Calculated properties

UAu₂Sn (space group I4/mmm, No. 139); r2SCAN; interband contribution to ε2 at 0.5 eV 65; interband contribution to ε2 at 0.75 eV 52; interband contribution to ε2 at 1 eV 48; interband contribution to ε2 at 1.25 eV 45; interband contribution to ε2 at 1.5 eV 42; interband contribution to ε2 at 2 eV 20
BaCuZn₂F₈ (space group P1̄, No. 2); r2SCAN; me* at 10° from the (010) plane normal 22 m0; me* (5° from c*) 42 m0
wadeite-type K₂HfSi₃O₉; r2SCAN with spin–orbit coupling; spin splitting ΔEVB 0.00 meV; α (VB spin splitting) 0.00 eV Å; conduction-band spin splitting 0.00 meV; conduction-band spin-splitting coefficient α 0.00 eV Å
Cu₂HgSnTe₂S₂ (space group C2, No. 5), 119Sn Mössbauer spectrum; r2SCAN+rVV10; δIS (Sn, rel. to CaSnO₃ or SnO₂) 1.93 mm/s; QS(Sn) 0.31 mm/s; tin electric field gradient (Vzz) -3.67 ×10²¹ V/m²; EFG asymmetry parameter η at the Sn site 0.14
Mn₄Co₃Pt (space group Pmmm, No. 47); r2SCAN; bulk modulus B0 194 GPa
RbLi₂PuBr₆ (space group R3, No. 146); r2SCAN+rVV10; saturation magnetization 0.20 T
Y₄CuZn₂Al (space group R3̄m, No. 166); r2SCAN; shortest Y–Cu bond length 2.97 Å; shortest Y–Zn bond length 3.02 Å; shortest Y–Al bond length 3.11 Å
CsHfCl₁₄ (space group P1, No. 1); r2SCAN+rVV10; cell volume per atom 30.2 Å^3/atom
CrCo₂Pt₃ (space group Cmmm, No. 65); r2SCAN; saturation magnetization 0.66 T; spin polarization P at the Fermi energy -6 %
MgMo₂Si₂ (space group P4/mbm, No. 127); r2SCAN; interband contribution to ε2 at 3 eV 16; interband contribution to ε2 at 5 eV 12
ScMgZrAl (space group F4̄3m, No. 216); r2SCAN; Sc 3d partial density of states at the Fermi level per eV per Sc atom 0.77; Zr 4d partial density of states at the Fermi level per eV per Zr atom 1.18; Al 3p partial density of states at the Fermi level per eV per Al atom 0.13
Cu₃P₂S₈ (space group P3̄m1, No. 164); r2SCAN+rVV10; B/G 1.55; longitudinal sound velocity vL 3.56 km s⁻¹; transverse acoustic velocity 2.09 km s⁻¹; average speed of sound 2.32 km s⁻¹; Debye temperature θD 251 K; minimum lattice thermal conductivity 0.57 W/m·K
Tm₃AuO₆ (space group P1̄, No. 2); HSE06 (remark: 4f levels left out); calculated minimum direct band gap 3.70 eV; calculated band gap including spin-orbit coupling 3.56 eV; calculated direct gap Eg,dir with spin-orbit coupling included 3.70 eV
Zr2Ru3Al (space group P4/mmm); r2SCAN; elastic shear modulus 92.4 GPa; Young's modulus (Y) 240 GPa; Poisson's ratio σ 0.30; crystallographic density Dx 8.86 g/cc; modulus of hydrostatic compression 200 GPa; elastic anisotropy index Aᵁ 0.44
CsV₅Se₈ (space group C2/m, No. 12); r2SCAN; ρλ along the worst axis 282 ×10⁻¹⁶ Ω m²; current spin polarization 100 %
Rb2CeAu2Se4 (space group C2/m); r2SCAN+rVV10; hull distance 53 meV atom⁻¹; cohesion energy 3.87 eV per atom; crystallographic density Dx 6.84 g/cc; formation energy with SOC -1.147 eV per atom